cubic diamond (C), B–vacancy pair (V_C–B_C), charge 0, spin 1/2, about Cs symmetry, nucleus: C with 4 C at 1.51 to 1.56 Å, 1.51 Å from the atom with the most spin, mean of 2 alike
functional: DD-PBE0 on HSE06 geometries
remark: may be spin-contaminated
isotropic ¹³C hyperfine coupling constant: -13.6 MHz
¹³C anisotropic hyperfine parameter b (A∥ = a + 2b): 1.36 MHz
atomic spin population (Voronoi partitioning): 0.000 electrons

Si-I, C–vacancy pair (V_Si–C_Si), charge -1, spin 1/2, about Cs symmetry, nucleus: C with 3 Si at 1.86 Å, part of the defect, 4.35 Å from the atom with the most spin
functional: DFT-HSE06
isotropic ¹³C hyperfine coupling constant: 4.36 MHz
¹³C anisotropic hyperfine parameter b (A∥ = a + 2b): 1.88 MHz
atomic spin population (Voronoi partitioning): 0.019 electrons
s-orbital spin population in the atom's PAW sphere: 0.001 electrons
p-projected spin magnetization within the atom's PAW sphere: 0.010 electrons

4H-SiC, Zn on the Si site (Zn_Si), 4H polytype, charge 0, spin 1, on the hexagonal site of Si, about Cs symmetry, nucleus: C with 4 Si at 1.89 to 1.90 Å, 5.43 Å from the atom with the most spin, mean of 2 alike
functional: DFT-HSE06
isotropic ¹³C hyperfine coupling constant: 4.94 MHz
¹³C anisotropic hyperfine parameter b (A∥ = a + 2b): 4.22 MHz
atomic spin population (Voronoi partitioning): 0.073 electrons
s-orbital spin population in the atom's PAW sphere: 0.003 electrons
p-projected spin magnetization within the atom's PAW sphere: 0.045 electrons

corundum (Al2O3), C on the Al site (C_Al), charge +2, spin 1/2, about C1 symmetry, nucleus: C with 3 O at 1.29 to 1.30 Å, part of the defect, 2.85 Å from the atom with the most spin
functional: PBEsol on HSE06 geometries
isotropic ¹³C hyperfine coupling constant: -0.33 MHz
¹³C anisotropic hyperfine parameter b (A∥ = a + 2b): 0.54 MHz
atomic spin population (Voronoi partitioning): 0.000 electrons

cubic BN, C on the N site (C_N), charge 0, spin 1/2, about C3v symmetry, nucleus: C with 4 B at 1.56 to 1.74 Å, part of the defect and with the most spin
functional: DD-PBE0 on HSE06 geometries
isotropic ¹³C hyperfine coupling constant: 12.1 MHz
¹³C anisotropic hyperfine parameter b (A∥ = a + 2b): 43.1 MHz
atomic spin population (Voronoi partitioning): 0.373 electrons

beta-Si3N4 (P63/m), C on N's site next to C on Si's site, charge 0, spin 1/2, on the N site with 3 Si at a mean 1.73 Å, about Cs symmetry, nucleus: C with 1 C at 1.55 Å and 2 Si at 1.86 Å, part of the defect and with the most spin
functional: DFT-HSE06
isotropic ¹³C hyperfine coupling constant: 86.2 MHz
¹³C anisotropic hyperfine parameter b (A∥ = a + 2b): 70.3 MHz
atomic spin population (Voronoi partitioning): 0.752 electrons
s-orbital spin population in the atom's PAW sphere: 0.026 electrons
p-projected spin magnetization within the atom's PAW sphere: 0.392 electrons

α-quartz SiO2 (P3_221), complex of C on the O site and C on the O site (C_O–C_O), charge +1, spin 1/2, about C1 symmetry, nucleus: C with 1 C at 1.30 Å and 2 Si at 1.82 to 1.88 Å, part of the defect, 1.3 Å from the atom with the most spin
functional: DD-PBE0 on HSE06 geometries
remark: this charge is never the stable one
isotropic ¹³C hyperfine coupling constant: -16.9 MHz
¹³C anisotropic hyperfine parameter b (A∥ = a + 2b): 25.1 MHz
atomic spin population (Voronoi partitioning): 0.220 electrons

m-HfO2, complex of C on the O site and C on the O site (C_O–C_O), charge -1, spin 1/2, on the O site with 4 Hf at a mean 2.20 Å and the O site with 3 Hf at a mean 2.08 Å, about C1 symmetry, nucleus: C with 1 C at 1.47 Å and 4 Hf at 2.12 to 2.35 Å, part of the defect, 1.47 Å from the atom with the most spin
functional: DFT-HSE06
isotropic ¹³C hyperfine coupling constant: -1.90 MHz
¹³C anisotropic hyperfine parameter b (A∥ = a + 2b): 17.3 MHz
atomic spin population (Voronoi partitioning): 0.207 electrons
s-orbital spin population in the atom's PAW sphere: 0.003 electrons
p-projected spin magnetization within the atom's PAW sphere: 0.085 electrons

zinc-blende SiGe (F-43m), complex of a vacancy on the Si sublattice and C on the Si site (V_Si–C_Si), an ordered alloy, charge -1, spin 1/2, about Cs symmetry, nucleus: C with 4 Ge at 2.07 to 2.09 Å, part of the defect, 4.51 Å from the atom with the most spin
functional: r2SCAN on HSE06 geometries
remark: the ground state is unsure; may be spin-contaminated; rough, as it's sensitive to the k-mesh; in a test radical the isotropic part was over 25% off the all-electron value
isotropic ¹³C hyperfine coupling constant: -21.8 MHz
¹³C anisotropic hyperfine parameter b (A∥ = a + 2b): -1.77 MHz

m-ZrO2, complex of a vacancy on the O sublattice and C on the O site (V_O–C_O), charge -1, spin 1/2, on the O site with 4 Zr at a mean 2.21 Å and the O site with 3 Zr at a mean 2.09 Å, about C1 symmetry, nucleus: C with 4 Zr at 2.10 to 2.19 Å, part of the defect, 4.38 Å from the atom with the most spin
functional: PBEsol on HSE06 geometries
isotropic ¹³C hyperfine coupling constant: -0.51 MHz
¹³C anisotropic hyperfine parameter b (A∥ = a + 2b): 2.84 MHz
atomic spin population (Voronoi partitioning): 0.047 electrons